Computed values

HSE06 gives magnesium mercury zinc telluride (MgHg2Zn2Te5) (R3m, rhombohedral) (ordered, space group R3m, 21% unlike pairs) (remark: doubtful: it includes the strain energy of another functional's geometry) an energy relative to the R3m order with 43% unlike pairs of -0.294 meV/atom.